Computed values

1. Sm3YS4 (Pm-3m), (100) surface: r2SCAN surface energy per unit area 0.66 J/m^2
2. hexagonal AlGaPr(0001) (P6̄m2): r2SCAN surface energy per unit area 1.42 J/m^2
3. orthorhombic Be₃Li₄O₅(051) (Imm2): r2SCAN (remark: may be polar) surface energy per unit area 1.13 J/m^2
4. Mg4Co2Pd5Sb4 (P-42m), (001) surface: r2SCAN surface energy per unit area 0.98 J/m^2
5. orthorhombic Fr₂Te(110) (Pnma): r²SCAN+rVV10 surface energy per unit area 0.27 J/m^2
6. rhombohedral FeF3 (R-3c), (01-12) surface: r²SCAN+U (remark: may be polar) surface energy per unit area 1.34 J/m^2
7. calcite-type BCrO₃(101̄4): r²SCAN+U surface energy per unit area 1.21 J/m^2
8. trigonal Hf₃K₅Te₁₄Ti₄(0001) (P3̄m1): r2SCAN surface energy per unit area 0.04 J/m^2
9. tetragonal CuNi₂Pd₂(001) (I4/mmm): r2SCAN surface energy per unit area 1.76 J/m^2
10. orthorhombic Cu₃Li₅Na₆SnTe₉(100) (C222₁): r2SCAN surface energy per unit area 0.22 J/m^2
11. Cu3TaSe3S (R3m), (02-21) surface: r2SCAN (remark: may be polar) surface energy per unit area 0.70 J/m^2
12. tetragonal AuMg(118) (I4₁/amd): r2SCAN surface energy per unit area 0.86 J/m^2